Pt2NiCoMn4 (space group P4/mmm, #123) by r²SCAN => largest local moment 3.82 μB, μ_0M 2.01 T, abs((N_↑ − N_↓)/(N_↑ + N_↓)) at E_F 68 %, ferromagnetic stabilization energy relative to the lowest competing magnetic order 44 meV per magnetic atom
MnNiLiO4 (space group Imma, #74) by r²SCAN => largest local moment 1.53 μB, μ_0M 0.00 T, ferromagnetic stabilization energy relative to the lowest competing magnetic order -83 meV per magnetic atom
L10 NiMn by PBE => largest local moment 3.08 μB, μ_0M 0.00 T, abs((N_↑ − N_↓)/(N_↑ + N_↓)) at E_F 0.0 %, ferromagnetic stabilization energy relative to the lowest competing magnetic order -281 meV per magnetic atom
Li2N3 (space group Pm-3) by r²SCAN => largest local moment 0.15 μB, μ_0M 0.25 T, abs((N_↑ − N_↓)/(N_↑ + N_↓)) at E_F 77 %, ferromagnetic stabilization energy relative to the lowest competing magnetic order 53 meV per magnetic atom
MnPTe3 (space group R-3, #148) by r²SCAN+rVV10 => largest local moment 4.38 μB, μ_0M 0.00 T, ferromagnetic stabilization energy relative to the lowest competing magnetic order -41 meV per magnetic atom
Li4Mn3O8 (space group F222) by r²SCAN => largest local moment 2.45 μB, μ_0M 0.00 T, ferromagnetic stabilization energy relative to the lowest competing magnetic order -1 meV per magnetic atom
NaCoPO4 (sodium cobalt phosphate) (space group Pnma, #62) by r²SCAN+U => largest local moment 2.59 μB, μ_0M 0.00 T, ferromagnetic stabilization energy relative to the lowest competing magnetic order -5 meV per magnetic atom
SrMnPt2(CN)4 (space group C2/m) by r²SCAN (remark: the magnetic order is undecided) => largest local moment 4.23 μB, μ_0M 0.00 T, abs((N_↑ − N_↓)/(N_↑ + N_↓)) at E_F 0.0 %, ferromagnetic stabilization energy relative to the lowest competing magnetic order -1 meV per magnetic atom
AlLa3 (space group Pm-3n, #223) by r²SCAN => largest local moment 0.19 μB, μ_0M 0.10 T, abs((N_↑ − N_↓)/(N_↑ + N_↓)) at E_F 2 %, ferromagnetic stabilization energy relative to the lowest competing magnetic order 6.9 meV per magnetic atom
W2Cs3Br9 (space group R3m, #160) by r²SCAN => largest local moment 1.32 μB, μ_0M 0.00 T, ferromagnetic stabilization energy relative to the lowest competing magnetic order -176 meV per magnetic atom
Pd2Fe5LiN2 (space group I4/mmm, #139) by r²SCAN => largest local moment 2.75 μB, μ_0M 1.52 T, abs((N_↑ − N_↓)/(N_↑ + N_↓)) at E_F 74 %, ferromagnetic stabilization energy relative to the lowest competing magnetic order 87 meV per magnetic atom
Al2Be3EuO7 (space group Cm, #8) by r²SCAN (remark: the magnetic order is undecided) => largest local moment 6.78 μB, μ_0M 0.67 T, ferromagnetic stabilization energy relative to the lowest competing magnetic order 0.0 meV per magnetic atom
Cr2ScSi6 (space group C222, #21) by r²SCAN => largest local moment 1.07 μB, μ_0M 0.00 T, abs((N_↑ − N_↓)/(N_↑ + N_↓)) at E_F 0.0 %, ferromagnetic stabilization energy relative to the lowest competing magnetic order -5 meV per magnetic atom
V4AlLiO6 (space group C2/m, #12) by r²SCAN+U => largest local moment 2.15 μB, μ_0M 0.00 T, ferromagnetic stabilization energy relative to the lowest competing magnetic order -283 meV per magnetic atom
ZnAgF4 (space group P2_1/c, #14) by r²SCAN+rVV10 => largest local moment 0.52 μB, μ_0M 0.00 T, ferromagnetic stabilization energy relative to the lowest competing magnetic order -26 meV per magnetic atom
Ca4MnO5 (space group R-3m) by r²SCAN+U => largest local moment 4.34 μB, μ_0M 0.00 T, ferromagnetic stabilization energy relative to the lowest competing magnetic order -4 meV per magnetic atom